First-principles data

Within SCAN, a (0001)-oriented hexagonal Na₃Sb surface (space group P6₃/mmc, no. 194) (9.5-Å-thick slab) is found to have an electron affinity (EA) of 1.92 eV. When Na3Sb (hexagonal, P63/mmc) is measured, the electron affinity is 2.5 eV (n-type).
Within DFT-PBE, a neutral C-site vacancy (next to 4 Si) in trigonal GeSi₃C₃Sn (space group P3m1, no. 156) (32-atom simulation cell) is found to have a mean outward relaxation of the nearest neighbours around the defect of -0.280 Å and a displacement d_max of the most displaced host atom of 1.323 Å.
Within DFT-PBE, Y-site Ca (site 2 of 2) in rhombohedral LaY₂ScO₆ (space group R3, no. 146) (1/6 substitution) is found to have a substitution energy E_sub of 3.73 eV.
A neutral Cr vacancy (site 2 of 2) in GeCr2SiTe6 (space group R3) (30-atom cell, from the pure elements) was studied in MACE-MPA-0 (machine-learned potential) (remark: doubtful: it includes the strain energy of another functional's geometry), where its E_form equals 1.87 eV.
Within MACE-MPA-0+D3(BJ) (machine-learned potential), a (11-20)-oriented rhombohedral CdZnO₂ surface (space group R3m, no. 160) (8.3-Å-thick slab) is found to have a surface energy of 0.90 J/m^2.
monoclinic Na₄Se₅S (space group Cm, no. 8) was studied in PET-OMat-S+D3(BJ) (machine-learned potential), where its G_Hill equals 11.47 GPa, its VRH-averaged elastic modulus E equals 30.21 GPa, its highest zone-center phonon frequency of the computed cell equals 313.4 1/cm, its mixing energy relative to Na₂S₃ and Na₂Se₃ in the Cmc21 structure equals 21.00 meV per atom, its Poisson's ratio from the Hill-averaged bulk and shear moduli equals 0.317 and its longitudinal acoustic velocity (polycrystalline average) equals 3.392 km s⁻¹.
Within DFT-PBEsol, Ti-site Nb in rhombohedral ZrTiN₂ (space group R-3m, no. 166) (1/7 substitution) is found to have a density of electronic states g(E) within roughly 0.4 eV on either side of the Fermi level of 0.395 states/eV per atom.
A neutral Sb-site vacancy in a sheet of BiSbSeTe₂ (35-atom simulation cell) was studied in DFT-PBE, where its total magnetic moment per cell equals 0.937 μB and its maximum site-projected spin moment equals 0.039 μB.
Within DFT (r2SCAN), the (001) surface of InTaS2Se2 (space group P21/c) (9.5 Å film) is found to have an ionization potential (IP) of 5.00 eV.
Within PBEsol+D3, a neutral In antisite on the Sb site (next to 3 Al and 1 In) in trigonal InAl₂Sb₃ (space group P3m1, no. 156) (24-atom simulation cell) is found to have a calculated occupied-unoccupied gap of 0.000 eV.
a (11-20)-oriented rhombohedral Pb₂SeTe surface (space group R-3m, no. 166) (4.5-Å-thick slab) was studied in DFT-PBE, where its mean nearest-neighbour distance equals 2.912 Å, its separation of the film's two opposite outermost atomic planes equals 2.421 Å and its shortest interatomic distance d_min equals 2.860 Å.
The (100) surface of C49 TiSi2 (space group Cmcm) (5.3 Å film) was studied in DFT-PBE, where its calculated VBM–CBM gap equals 0.00 eV. Experimentally, bulk TiSi2 (C49, Cmcm) has a band gap of 0 eV (metallic, no gap).
Within DFT (r2SCAN), Cs2Pb2Br3Cl3 (space group Fmmm) is found to have a directionally averaged hole effective mass (harmonic mean) of 0.197 m₀.
Within DFT (LDA), O-site N (site 3 of 5) in monoclinic TaNbO₅ (space group Pm, no. 6) (20% N doping) (remark: doubtful: the moment doesn't fit the electron count, so bands are partly filled on this k-mesh) is found to have a total magnetic moment per cell of 0.555 μB and a maximum site-projected spin moment of 0.319 μB.
Pb substituting for Sn in A15 V3Sn (space group Pm-3n) (12.5% Pb) was studied in DFT (r2SCAN), where its lattice parameter a equals 4.947 Å, its avg. dopant–NN distance (12 neighbors) equals 2.798 Å and its relative change in volume per atom equals 0.462 %.
triclinic AlIn₃Ga₂As₆ (space group P1, no. 1) was studied in DFT-PBEsol, where its calculated density equals 5.245 g/cm³, its mean nearest-neighbour distance equals 2.496 Å, its lattice parameter a equals 7.191 Å, its lattice parameter b equals 7.195 Å, its unit cell dimension c equals 7.196 Å and its mean separation ⟨d⟩ between indium and its 4 closest neighbors equals 2.622 Å.